DFT results

HSE06 run on PtFeO2, (11-20) film, about 8 Å thick (on the ordered crystal's own axes), with Co for the outermost Fe finished: largest local magnetic moment (spin contribution) = 2.482 Bohr magnetons
HSE06 run on Ga4AlN2As3 in R3m, (11-20) surface, 5.5 Å film finished: electron affinity = 4.18 eV
r2SCAN run on Pt3Ru2 in No. 166, Ag(Pt) (next to 12 Pt), 1 out of 21 finished: substitution energy = 0.23 eV
r2SCAN run on AgPt5Mg6 in No. 10 finished: DOS within ~0.4 eV of EF = 0.236 states/eV per atom
r²SCAN+D3(BJ) run on Nb2PdS6 in No. 12, Cl(S) (site 1 of 3), with 5.56% chlorine finished: DOS within ~0.4 eV of EF = 0.174 states/eV per atom
vdW-DF3-opt2 run on Rh2LaP2(100) in No. 129, t_film = 6.2 Å finished: work function Φ = 4.03 eV
MACE-MPA-0 (machine-learned potential) run on β-zirconium monosilicide, Ni(Si), 1 out of 12 finished: substitution energy = 0.59 eV
r2SCAN run on Sr2Pt3NiAl4 in P-4m2, neutral Al-on-Sr antisite, 30-atom cell, from the pure elements finished: formation energy E_f = 2.31 eV
PET-MAD-S 1.6 (machine-learned potential) run on Mo5VTi2N4 in No. 25, neutral v(Mo) (site 1 of 5), relative to the pure elements, supercell of 24 atoms finished: formation energy E_f = 2.17 eV
r2SCAN run on Sc4Ni8Pt8ZnAu3 in Fmm2 finished: DOS within ~0.4 eV of EF = 0.712 states/eV per atom, formation energy referenced to the Imm2 phases of ScNi2Pt2Au and ScNi2Pt2Zn = -8.076 meV atom⁻¹
LDA run on Ag4Au3Mg2(001) in No. 12, t_film = 8.1 Å finished: surface energy γ = 1.72 J/m^2
LDA run on Zn2Ru2YC in No. 123 finished: DOS within ~0.4 eV of EF = 0.486 states/eV per atom
MACE-MPA-0 (machine-learned potential) run on Ni2Ti3HfSi4 in No. 38 finished: formation energy per atom = -0.75 eV atom⁻¹
AM05 run on fergusonite lutetium orthotantalate in No. 15, Co(Ta), 1 out of 4 finished: net spin magnetisation per cell = 2 Bohr magnetons, largest local magnetic moment (spin contribution) = 1.098 Bohr magnetons
PBEsol run on Sn2YMg in No. 123, Ca(Mg), 1 out of 8 finished: DOS within ~0.4 eV of EF = 0.497 states/eV per atom
r²SCAN+SOC run on Ni5ZrAs in No. 123, Sn(As), 1 out of 4 finished: DOS within ~0.4 eV of EF = 0.404 states/eV per atom
PBEsol run on GaRuU in No. 157, neutral V(Ga), relative to the pure elements, supercell of 27 atoms finished: formation energy E_f = 1.46 eV
r²SCAN+rVV10 run on PdCoSb2(10-10) in No. 164, t_film = 17.1 Å finished: DOS within ~0.2 eV of EF = 0.579 states/eV per atom
r²SCAN+SOC run on Ta3Nb4 in I4/mmm finished: DOS within ~0.2 eV of EF = 1.391 states/eV per atom
HISS run on Pd5V(010) in No. 65, t_film = 22.8 Å (remark: doubtful: it includes the strain energy of another functional's geometry) finished: surface energy γ = 1.22 J/m^2
LDA run on ditantalum carbide(10-10) in No. 162, t_film = 17.1 Å finished: DOS within ~0.2 eV of EF = 0.485 states/eV per atom
PBEsol run on AuW(110) in No. 221, t_film = 9.0 Å finished: DOS within ~0.2 eV of EF = 1.227 states/eV per atom
LMBJ run on RuSeTe in No. 198, neutral Ru(Te), cell size N_atoms = 24 finished: calculated maximum bandgap in the neighbourhood of the Fermi energy = 0.625 eV, calculated energy gap between occupied and unoccupied states = 0.625 eV
r2SCAN run on ScBaAs(101) in No. 129, t_film = 15.9 Å finished: average distance from each atom to its closest neighbor = 2.941 Å, slab thickness between the outermost nuclei = 14.81 Å, minimum nearest-neighbour distance = 2.650 Å
HSE06 run on barium iridium trioxide in No. 15, Bi(Ba) (10-fold site), 1 out of 6 finished: DOS within ~0.4 eV of EF = 0.273 states/eV per atom
HSE06 run on Zn7Ag5La(100) in No. 5, t_film = 4.6 Å finished: work function Φ = 4.06 eV
EV93 run on YSeF in P4/nmm finished: directionally averaged hole effective mass (harmonic mean) = 0.468 m0
MACE-MPA-0 (machine-learned potential) run on PtPd3Te8 in P-3m1, In substituting for Pd (site 2 of 2), 1 in 9 finished: substitution energy = 0.58 eV
r2SCAN run on AuRbCsCl(11-20) in No. 160, t_film = 14.4 Å finished: ionization potential = 4.67 eV
r2SCAN run on Zr3O in P6322, Ni substituting for Zr, 1 in 18 finished: DOS within ~0.4 eV of EF = 0.649 states/eV per atom
HSE06 run on silver orthothiophosphate in No. 31, Cr(Ag) (site 1 of 2), 1 out of 12 finished: substitution energy = -0.28 eV
LDA run on 1T-hafnium(IV) telluride, Ge(Te), 1 out of 18 (remark: doubtful: it includes the strain energy of another functional's geometry) finished: substitution energy = 2.14 eV